Calculated properties

With PBE0-D3(BJ)/SMD//B3LYP-D4, we obtain for Ge–Si bond cleavage in GeH2(SiH3)-SiH3 (a cluster model of SiGe) by HF2⁻ in aqueous solution (no further explicit solvent waters, etchant at 1 M, associative alternative path, not the lowest located) (remark: this method missed its lab check; with so few waters the barrier may be far off; ωB97M-V's barriers for Ge and SiGe are far above those from measured etch rates) an activation free energy at 25 °C (largest rise from the reactants or any earlier minimum) of 146.0 kJ/mol.